C3 Ge2 N3 Zr8 (space group P-3m1, trigonal), neutral germanium vacancy (V_Ge), relative to the pure elements, supercell of 48 atoms by PET-OMAD-S (machine-learned potential) → E_form 2.39 eV
La2AsTe (space group R-3m), neutral Te-on-As antisite, 28-atom cell, from the pure elements by rMS-RPBEl (remark: doubtful: it includes the strain energy of another functional's geometry) → E_form 0.11 eV
C3 Hf2 N1 Ta2 (space group Pmmm, orthorhombic), neutral native carbon interstitial (C_i), relative to the pure elements, supercell of 32 atoms by DFT (r2SCAN) → E_form 3.80 eV
InGa2AlAs4 (space group Pmm2), neutral Ga vacancy (site 1 of 2), 32-atom cell, from the pure elements by DFT (PBEsol) → E_form 3.23 eV
Ba2 O6 Sc1 Ta1 (space group Amm2, orthorhombic), neutral native oxygen interstitial (O_i), relative to the pure elements, supercell of 30 atoms by DFT (r2SCAN) → E_form 0.96 eV
Bi1 F1 S1 (space group Pnma, orthorhombic), neutral fluorine vacancy (V_F), relative to the pure elements, supercell of 24 atoms by r2SCAN+D3(BJ)-ATM → E_form 4.52 eV
ordered Ba0.8Ca0.2F2 (space group I4/m, tetragonal), neutral barium vacancy (V_Ba), relative to the pure elements, supercell of 30 atoms by DFT (PBEsol) → E_form 13.22 eV
ScNi4As2 (space group P42/mnm), neutral Ni vacancy, 28-atom cell, from the pure elements by hybrid DFT (HSE06) (remark: doubtful: it includes the strain energy of another functional's geometry) → E_form 0.87 eV